Computed values

Task: estimate the r2SCANh result for Hf2NbVO8F2 (space group Cm).
Answer: computed band gap Eg 4.37 eV